Formula  Symmetry  System  Method  Remark  Specific surface energy [J m⁻²]
TiTaNb2N4  P4mm  (110) slab, thickness t = 10.8 Å  PET-OMat-S (machine-learned potential)  -  1.01
MgZrN2  Pnma  (100) slab, thickness t = 9.6 Å  DFT (LDA)  doubtful: it includes the strain energy of another functional's geometry  1.65
Ta2Al  I4/mcm  (101) slab, thickness t = 9.9 Å  EAM (force field)  -  1.51
Pt8Sn  I4/mmm  (001) slab, thickness t = 4.0 Å  HSE12s  doubtful: it includes the strain energy of another functional's geometry  1.88
Zr3Ti3Ge2Si  P-62m  (10-10) surface, 6.1 Å film  DFT-HSE06  doubtful: it includes the strain energy of another functional's geometry  2.36
TaNb2W2Mo  Amm2  (010) slab, thickness t = 9.0 Å  DFT-HSE06  doubtful: it includes the strain energy of another functional's geometry  3.02
IrP2  P21/c  (010) surface, 14.5 Å film  DFT-r2SCAN  -  1.88
La3CSb  P6_3/mmc  (10-10) slab, thickness t = 18.1 Å  DFT-HSE06  doubtful: it includes the strain energy of another functional's geometry  0.55
SrAgZnSi2  I-4m2  (100) surface, 6.4 Å film  DFT-r2SCAN  -  1.07
Ni5Ga2Sb  I4/mmm  (100) surface, 9.3 Å film  DFT-PBEsol  -  1.62
SrLaAu3  Cmcm  (001) surface, 9.1 Å film  DFT-r2SCAN  -  0.89
BaSn2Ge2  I4/mmm  (100) slab, thickness t = 4.9 Å  DFT-r2SCAN  -  0.38
InAl3P2As2  Cm  (010) surface, 8.0 Å film  PET-MAD-S 1.6 (machine-learned potential)  -  0.82
FeCr2Se4  C2/m  (010) surface, 7.2 Å film  DFT-r2SCAN  -  0.79
La2Pd2Cu  Immm  (100) slab, thickness t = 9.1 Å  DFT-PBEsol  -  1.20
La3AgO6  P2/m  (110) surface, 6.4 Å film  DFT-PBEsol  -  0.69